When Na1 O3 (space group P2₁) is calculated with MACE-MPA-0 (machine-learned potential), the compression modulus is 16 GPa.
We ran PET-MAD-S 1.6 (machine-learned potential) on NaLaTe2 (space group R3m) and found that its compression modulus is 29 GPa.